At the r2SCAN meta-GGA level, monoclinic Y2MgHfO6 [P21/c] shows a second-order elastic constant C11 of 292 GPa, a second-order elastic constant C12 of 117 GPa, a second-order elastic constant C13 of 102 GPa, a second-order elastic constant C22 of 326 GPa, a second-order elastic constant C23 of 121 GPa and a second-order elastic constant C33 of 198 GPa.
At the r2SCAN+U level, monoclinic Ba2Ni(OH)6 [P21/c] shows a second-order elastic constant C46 of 3.3 GPa.
At the r2SCAN meta-GGA level, orthorhombic Co5Ga6 [Immm] shows a second-order elastic constant C44 of 102 GPa, a second-order elastic constant C55 of 45.7 GPa and a second-order elastic constant C66 of 100 GPa.
According to r2SCAN meta-GGA, CrBAsO [Pmc21] has a second-order elastic constant C11 of 387 GPa, a second-order elastic constant C12 of 72.5 GPa, a second-order elastic constant C13 of 38.2 GPa, a second-order elastic constant C22 of 202 GPa, a second-order elastic constant C23 of 86.8 GPa and a second-order elastic constant C33 of 173 GPa.
According to r2SCAN+U, Sr5Ca3Mn5Ti3O24 [P1] has a second-order elastic constant C11 of 298 GPa, a second-order elastic constant C12 of 128 GPa, a second-order elastic constant C13 of 152 GPa, a second-order elastic constant C22 of 311 GPa, a second-order elastic constant C23 of 112 GPa and a second-order elastic constant C33 of 286 GPa.
According to r2SCAN+rVV10, Ti2VS6 [P-1] has a second-order elastic constant C11 of 47.9 GPa, a second-order elastic constant C12 of 21.6 GPa, a second-order elastic constant C13 of 26.3 GPa, a second-order elastic constant C22 of 140 GPa, a second-order elastic constant C23 of 21.0 GPa and a second-order elastic constant C33 of 109 GPa.
At the r2SCAN+rVV10 level, triclinic HoTe2O5Cl [P-1] shows a second-order elastic constant C45 of -2.6 GPa, a second-order elastic constant C46 of -0.9 GPa and a second-order elastic constant C56 of -0.2 GPa.
At the r2SCAN+rVV10 level, monoclinic Ga3PTe3 [Cm] shows a second-order elastic constant C46 of 6.0 GPa.